DFT results

According to B2GP-PLYP-D3(BJ)//ωB97X-D3(BJ), the gas-phase dissociative ionization e⁻ + AlCl(NEtMe) → AlCl + NEtMe⁺ (rearranged) + 2 e⁻ (remark: not checked against measurements) has a thermochemical threshold at 0 K of 7.09 eV.

At the r2SCAN-D4//ωB97X-D3(BJ) level, the gas-phase dissociative electron attachment e⁻ + Se(SiMe3)2 → Se(SiMe3)⁻ + SiMe3 (remark: not checked against measurements) shows a thermochemical threshold at 0 K of 0.99 eV.

According to B2GP-PLYP-D3(BJ)//ωB97X-D3(BJ), the gas-phase dissociative electron attachment e⁻ + Zn(OtBu)2 → Zn(OtBu)⁻ + OtBu (remark: not checked against measurements) has a thermochemical threshold at 0 K of 2.13 eV.

According to r2SCAN-D4//ωB97X-D3(BJ), e + SiCl3Br → Cl + SiCl2Br+ + 2e (dissociative ionization, gas phase) (remark: not checked against measurements) has a thermochemical threshold at 0 K of 12.35 eV.

According to r2SCAN-D4//ωB97X-D3(BJ), the gas-phase dissociative ionization e⁻ + InMe(SH) → In(SH) + CH3⁺ + 2 e⁻ (remark: not checked against measurements) has a thermochemical threshold at 0 K of 10.96 eV.

At the B2GP-PLYP-D3(BJ)//ωB97X-D3(BJ) level, the gas-phase ion-pair formation e⁻ + SiEtF2 → SiEtF⁺ + F⁻ + e⁻ (remark: not checked against measurements) shows a thermochemical threshold at 0 K of 10.31 eV.

At the B2GP-PLYP-D3(BJ)//ωB97X-D3(BJ) level, the gas-phase ion-pair formation e⁻ + 1,2,4,5-C6H2F4 → C6HF4⁺ (SMILES Fc1[c]c(F)c(F)cc1F) + H⁻ + e⁻ (parent molecule: 1,2,4,5-tetrafluorobenzene) (remark: not checked against measurements; a ground state's spin is unsure) shows a thermochemical threshold at 0 K of 13.95 eV.

At the r2SCAN-D4//ωB97X-D3(BJ) level, the gas-phase dissociative electron attachment e⁻ + BH2(OEt) → BH2⁻ + OEt (remark: not checked against measurements; a ground state's spin is unsure; a structure keeps a stray imaginary mode) shows a thermochemical threshold at 0 K of 5.17 eV.

At the r2SCAN-D4//ωB97X-D3(BJ) level, the fragmentation of an isolated NiCl(NH2) molecule into NiCl⁻ and NH2 upon electron attachment (remark: not checked against measurements; a ground state's spin is unsure) shows a thermochemical threshold at 0 K of 1.80 eV.

At the B2GP-PLYP-D3(BJ)//ωB97X-D3(BJ) level, the gas-phase ion-pair formation e⁻ + WF5(OtBu) → WF5⁻ + OtBu⁺ (rearranged) + e⁻ (remark: not checked against measurements) shows a thermochemical threshold at 0 K of 7.91 eV.

According to CCSD(T)//ωB97X-D3(BJ), e + InCl2(OH2) → Cl + InCl(OH2)+ + 2e (dissociative ionization, gas phase) (remark: not checked against measurements) has a thermochemical threshold at 0 K of 10.66 eV.

According to B2GP-PLYP-D3(BJ)//ωB97X-D3(BJ), the gas-phase dissociative electron attachment e⁻ + BF3(OMe2) → BF2(OMe2)⁻ (as loosely held pieces) + F (remark: not checked against measurements) has a thermochemical threshold at 0 K of 6.58 eV.

At the PBE0-D3(BJ)//ωB97X-D3(BJ) level, e + SiHBr3 → H + SiBr3+ + 2e (dissociative ionization, gas phase) (remark: not checked against measurements) shows a thermochemical threshold at 0 K of 11.20 eV.

At the CCSD(T)//ωB97X-D3(BJ) level, the gas-phase dissociative electron attachment e⁻ + S(OH)(OEt) → S(OEt)⁻ + OH (remark: not checked against measurements) shows a thermochemical threshold at 0 K of 1.42 eV.

At the ωB97M-V//ωB97X-D3(BJ) level, the gas-phase ion-pair formation e⁻ + TaCl2(OMe) → TaCl2⁻ + OCH3⁺ (rearranged) + e⁻ (remark: not checked against measurements; spin-contaminated; a ground state's spin is unsure) shows a thermochemical threshold at 0 K of 10.62 eV.

According to PBE0-D3(BJ)//ωB97X-D3(BJ), the formation of the TaCl3(NC4H8)⁺/Cl⁻ ion pair in electron collisions with free TaCl4(NC4H8) molecules (ligand: pyrrolidino) (remark: not checked against measurements) has a thermochemical threshold at 0 K of 6.59 eV.